Compound, Symmetry, Case, Method, Remark, Result
C2N2S3, Pnma, at 6 GPa, HSE06+D3, -, computed E_g 3.3 eV
Fe3As, Pm-3m, -, revTPSS, -, heat of formation -0.1 eV/atom
Ta2NbIr3In3, Amm2, -, SCAN, -, density of electronic states g(E) within roughly 0.2 eV on either side of the Fermi level 0.376 states/eV per atom
indium tantalate, Cmcm, "-2.4% biaxial strain in the (001) plane, other dimensions held", PET-OMAD-S (machine-learned potential), -, strain energy 10.36 meV/atom; mean biaxial stress (tension positive) -4.760 GPa
AgCu7, P-6m2, at 12 GPa, PBEsol+D3(BJ)+SOC, -, density of electronic states g(E) within roughly 0.2 eV on either side of the Fermi level 0.315 states/eV per atom
Na5H4F, R-3m, -0.5% biaxial strain in the (0001) plane, vdW-DF, -, orientationally averaged effective hole mass (harmonic average) 2.447 m_e; strain energy 0.144 meV/atom; mean biaxial stress (tension positive) -0.327 GPa
ordered GaP0.875Sb0.125, I-42m, "+1.6% biaxial strain in the (001) plane, other dimensions held", TPSS, -, effective mass of electrons 0.11 m_e
WAu3, Pmmn, -, PET-OMat-S (machine-learned potential), -, heat of formation 0.5 eV/atom
Zr3Fe2Cu, P4/mmm, -, GGA-PBEsol, -, lowest Γ-point phonon frequency excluding acoustic modes (imaginary reported as negative) 56.80 1/cm
NbWMoSe6, P3m1, -, GFN1-xTB (tight binding), doubtful: it relaxed to a cell whose proportions differ from the given one's by over 8%, volume 19 Å³ per atom
C4H4N8O2, P21/c, -, rVV10, -, lowest Γ-point phonon frequency excluding acoustic modes (imaginary reported as negative) 50.76 1/cm
ordered In0.5Ga0.25Al0.25N, Imm2, -1% biaxial strain in the (001) plane, GGA-PBEsol, -, orientationally averaged effective hole mass (harmonic average) 0.709 m_e; strain energy 1.445 meV/atom; mean biaxial stress (tension positive) -1.682 GPa